Calculated properties

[a mean-field microkinetic model on rev-vdW-DF2 (worse than guessing on published processes)] ScCl3/SiH2Cl2 thermal ALD of ScSi on Sc/Si-terminated ScSi(010), cell axes ordered c < a < b, doses: 10 Pa for 2 s then 100 Pa for 10 s, with 5 s purges (remark: this model missed its lab check; the model has no silicide that is richer in Si; saturation is unsure, as dense layers rebuild the surface; no growth of ScSi; that may be false, as this functional puts deposition too far uphill; growth may be false, as a reactant would probably just condense): net growth per cycle (GPC) of Sc at 100 °C = 0.00 atoms/nm², net growth per cycle (GPC) of Sc at 200 °C = 0.00 atoms/nm², net growth per cycle (GPC) of Sc at 300 °C = 0.00 atoms/nm²